| Compound | Theory | Remark | Result |
|---|---|---|---|
| C2/m CuAl(001) on Fm-3m ThO2(111) | r²SCAN+rVV10 | this method failed a lab check: work of separation | ideal work of separation 1.17 J/m² |
| Mo(110) deposited on corundum-structured Al2O3(01−12) | r²SCAN+rVV10 | this method failed a lab check: a work of adhesion's change between two substrates | ideal work of separation 1.82 J/m²; work of adhesion (capped at twice the metal surface energy) 1.82 J/m²; contact angle θ 117 deg |
| R3m MoS2(0001) on P-43m Cu3VS4(110) | r²SCAN+rVV10 with HSE06 band edges | - | barrier height for holes going from MoS2 to Cu3VS4 -0.414 eV; barrier height for electrons going from Cu3VS4 to MoS2 -1.01 eV |
| I4/mmm Hf3Te2(001) on Fdd2 Sr3As4(110) | r²SCAN+rVV10 with HSE06 band edges | this method failed a lab check: a barrier's change between two metals on one substrate | φBn 0.551 eV; φBp 0.579 eV |
| Fm-3m SnF3(100) on Fm-3m Xe(100) | r²SCAN+rVV10 | - | ideal work of separation 0.170 J/m²; closest atomic contact across the interface 3.38 Å; dipole-induced potential shift at the interface 0.361 eV |
| monolayer MoSSe (Se side down) on TaN(110) | r²SCAN+rVV10 with HSE06 band edges | this method failed a lab check: a barrier's change between two contacts, against spectra | φBn 0.572 eV; φBp 1.38 eV |
| W(110) deposited on WC-terminated W2C(110) | r²SCAN+rVV10 | - | ideal work of separation 5.15 J/m²; work of adhesion (capped at twice the metal surface energy) 5.15 J/m²; contact angle θ 71.5 deg; metal–substrate distance 1.50 Å |
| Fm-3m ScSb(100) on I41/a BaWO4(001) | r²SCAN+rVV10 | this method failed a lab check: work of separation | ideal work of separation 0.993 J/m² |
| cubic CoGa(110) grown on rock-salt MgO(100) | r²SCAN+rVV10 | this method failed a lab check: work of separation | ideal work of separation 0.599 J/m² |
| tetragonal CuBSe2(103) grown on tetragonal CuAlS2(103) | r²SCAN+rVV10 | - | ideal work of separation 1.80 J/m²; closest atomic contact across the interface 1.94 Å; dipole-induced potential shift at the interface -0.517 eV |
| YOBr/WSi2N4 van der Waals heterostructure | r²SCAN+rVV10 with HSE06 band edges | - | barrier height for electrons going from WSi2N4 to YOBr 0.773 eV |
| Pmmn Ag3Sn(001) on P41212 TeO2(101) | r²SCAN+rVV10 with HSE06 band edges | this method failed a lab check: a barrier's change between two metals on one substrate | φBn 1.46 eV; φBp 2.66 eV |
| Pnma MoO3(100) on Fm-3m CaF2(111), fit 2 | r²SCAN+rVV10 with HSE06 band edges | - | barrier height for holes going from MoO3 to CaF2 -0.135 eV; barrier height for electrons going from CaF2 to MoO3 -6.42 eV |
| tetragonal VNi3(001) grown on rhombohedral CdCN2(01-12) | r²SCAN+rVV10 | this method failed a lab check: work of separation | ideal work of separation 2.08 J/m² |
| hexagonal ZnS(10-10) grown on cubic AlAs(110) | r²SCAN+rVV10 | - | ideal work of separation 0.528 J/m²; closest atomic contact across the interface 2.34 Å; dipole-induced potential shift at the interface 0.403 eV |
| body-centered tetragonal In(101) grown on tetragonal Mo2B(101), coincidence cell 3 | r²SCAN+rVV10 | - | ideal work of separation 2.83 J/m²; closest atomic contact across the interface 2.40 Å; Φ(In) − Φ(Mo2B) -0.0967 eV |